Calculated properties

Crystal, Symmetry, System, Functional, Result
P2 S3 Sn3, P-62m, -, GGA-PBEsol, "near-Fermi-level density of states (DOS, window half-width ≈ 0.2 eV) 0.514 states/eV per atom"
Nb1 S3 Te1 W1, P-6m2, -2.4% uniaxial strain along [11-20], PBE+D3(BJ), volume per atom 19 Å^3/atom